[ωB97M-V/C-PCM//B3LYP-D4] cluster-model (Si10, H-capped, (100)-like) edge SiH(OH)-Si bond under oxidation by H2O2 with F⁻ in aqueous solution, 3 extra waters included explicitly, relative to the preassociated etchant at 1 M, multistep oxidation path (remark: this method missed its lab check): Gibbs energy of the reactant complex relative to the separated reactants (25 °C) = 13.2 kJ/mol, Gibbs energy of the first transition state relative to the separated reactants (Si-O forms and 2 H transfers, 25 °C) = 58.8 kJ/mol, Gibbs energy of the intermediate relative to the separated reactants (adduct, 25 °C) = 46.1 kJ/mol, Gibbs energy of the second transition state relative to the separated reactants (Si-O forms, Si-Si breaks, O-O breaks and 2 H transfers, 25 °C) = 50.5 kJ/mol, Gibbs energy of the product complex relative to the separated reactants (25 °C) = -488.4 kJ/mol
[HSE06] 4H-SiC (space group P63mc), Si on C's site next to a vacancy of C, on the quasi-cubic site of C and the quasi-cubic site of C, net spin 0 μB at charge +2 and 1 μB at charge +1 (remark: such energies were too low in their lab check): vertical emission energy if radiative (electron capture at charge +2) = 1.39 eV, vertical photoionization energy (electron release from charge +1) = 2.48 eV, vertical emission energy if radiative (hole capture at charge +1) = 0.66 eV, vertical photoionization energy (hole release from charge +2) = 1.75 eV
[rev-vdW-DF2] MoO2Br2(a) → MoO2Br(a) + Br(a) on Si-terminated Mo3Si(110) predosed to a coverage of 5.9 I atoms/nm², slab cell with a surface area of 1.35 nm² (remark: this method missed its lab check on clean surfaces' barriers; the layer rearranges into a higher form than its reference, and a lower one may exist; the barrier may be far too high, as the path may not begin at the reactant's lowest pose; only an estimate, as no saddle converged): activation barrier from the adsorbed reactant = 0.38 eV
[r²SCAN] Mn substituting for Al at the coincidence interface of NiAl(110) with Si-terminated 3C-SiC(111), most stable site, one solute atom per 1.16 nm², matched at 10:14 surface cells, rotated by 10.9°, SiC strained by 1.4% and -0.6% (remark: an idealized interface, with no sites tried inside the SiC): shortest Mn-Ni distance from the solute = 2.51 Å, shortest Mn-Si distance from the solute = 2.65 Å, shortest Mn-Al distance from the solute = 2.75 Å, shortest Mn-C distance from the solute = 3.01 Å, Bader charge of the Mn solute = 0.62 e, Hirshfeld magnetic moment of the Mn solute = 3.80 μB
[HSE06] a regular Si-O bond near the interface of HfO2/SiO2 on Si(110), 1.0 Å into the amorphous SiO2 from interface 1, the upper (110) face of Si against SiO2, total charge 0, reaction: among the atoms of Si-O + H2, a step that breaks H-H and forms O-H and Si-H (remark: one path at one site in one model; a more direct path may be much lower; may include a change elsewhere in the stack; not checked against measurements): reverse barrier = 0.45 eV
[r²SCAN] tetragonal tungsten silicide (WSi2) (space group I4/mmm, tetragonal), S bound to the W vacancy, sulfur with 5 Si in its first coordination shell: vibrational energy ħω of S in the fixed host (lowest of three modes) = 25 meV, vibrational energy ħω of S in the fixed host (middle of three modes) = 25 meV, vibrational energy ħω of S in the fixed host (highest of three modes) = 56 meV
[r²SCAN] zinc-blende gallium(III) antimonide (space group F-43m, cubic), vacancy-Si pair (V_Sb–Si_Sb), charge +2, atom: Sb with 4 Ga at 2.60 to 2.69 Å, 4.4 Å from the defect: Bader charge of Sb (ground state) = -0.31 e, change in the Bader charge of Sb (from the perfect crystal) = 0.00 e
[r²SCAN] Si0.5Ge0.5(100)-2×1 passivated with one chlorine atom per dimer atom, recoil ejection of GeCl from the surface, GeCl launched as a whole along the outward normal, its Ge having 3 bonds to surface Si and lying 2.09 Å below the outermost atom, 1.22 nm² surface cell, T = 0 K: mean length of its Ge-Si bonds to the surface (before the kick) = 2.42 Å, Ge-Cl bond length within the group (before the kick) = 2.17 Å, total Bader charge of the group (before the kick) = -0.29 e
[PBE0-D3(BJ)//ωB97X-D3(BJ)] gas-phase ion-pair formation e⁻ + AsMe2(OiPr) → AsMe2⁻ + OiPr⁺ (rearranged) + e⁻ (remark: not checked against measurements): thermochemical threshold energy at 0 K = 8.05 eV
[PBEsol on r2SCAN geometries] trigonal divanadium nitride (V2N) (space group P-31m, trigonal), Be dissolved, rich limits from the elemental reference phases or the onset of spontaneous vacancy formation, neglecting secondary compound phases (remark: not checked against measurements): equilibrium activation energy of diffusion as an interstitial, from its most stable site (V-rich) = 2.72 eV, equilibrium activation energy of diffusion as an interstitial, from its most stable site (N-rich) = 4.19 eV
[DD-r2SCAN] α-aluminium oxide, Pt-on-Al substitution (Pt_Al), M_tot = 1 μ_B at q = 0, M_tot = 2 μ_B at q = -1 (remark: such values missed their lab check): relaxation energy (charge 0, from the geometry of charge -1) = 1.74 eV, Huang Rhys factor (charge 0, from the geometry of charge -1) = 30, effective phonon energy (charge 0, along the 0/-1 configuration coordinate) = 50 meV, relaxation energy (charge -1, from the geometry of charge 0) = 1.85 eV, Huang Rhys factor (charge -1, from the geometry of charge 0) = 35, effective phonon energy (charge -1, along the 0/-1 configuration coordinate) = 46 meV
[PBE0-D4//rev-vdW-DF2] solid Os(cod)(C7H7F) (C7H7F has SMILES Cc1ccc(F)cc1), hypothetical molecular crystal built by substitution in the Ru analogue's structure, P21/c, 4 f.u. in the primitive cell, crystallographic disorder replaced by an ordered arrangement (remark: the same calculation in rev-vdW-DF2 missed its lab check on differences between like compounds; melting and decomposition are ignored; this method overstates metal-organics' vapor pressures, on average over tenfold): log10 of the vapor pressure in Pa (25 °C) = -0.2, log10 of the vapor pressure in Pa (75 °C) = 2.2, log10 of the vapor pressure in Pa (125 °C) = 3.9, log10 of the vapor pressure in Pa (175 °C) = 5.3, sublimation temperature at a vapor pressure of 1 Torr = 346 K